compound; symmetry; functional; result
Na3U2NpS6; C2/m; DFT (r2SCAN); "U-projected spin moment magnitude from a calculation with spin-orbit coupling 2.38 Bohr magnetons; Np-projected spin moment magnitude from a calculation with spin-orbit coupling 3.54 Bohr magnetons"
WCrAl; #156; DFT (r2SCAN); "Bader volume averaged over W sites 21.8 Å3; Bader volume averaged over Cr sites 12.6 Å3; Bader volume averaged over Al sites 8.5 Å3"
Sr3PtP2; Pnma; r²SCAN+rVV10; "number of 5d electrons per platinum atom in filled states 9.3; occupied Pt 5d band center relative to the valence band maximum -3.24 eV; number of 3p electrons per phosphorus atom in filled states 4.6; occupied P 3p band center relative to the valence band maximum -2.54 eV"
In2Ga; #12; DFT (r2SCAN); computed electronic band gap 0.0 eV